Simulation summary

With PET-OMAD-S (machine-learned potential), we obtain for YIn2BN4 [I4/mmm, No. 139] an elastic constant C44 of 40.82 GPa.

With DFT (PBE), we obtain for In2NP [P3m1] an elastic constant C44 of 27.34 GPa.

With PET-OMat-S (machine-learned potential), we obtain for Mg3Hg3As2P [P-6, No. 174] an elastic constant C44 of 5.45 GPa.

With PET-OMAD-S (machine-learned potential), we obtain for Ta2NbSi3C6 [P3m1] an elastic constant C44 of 50.41 GPa.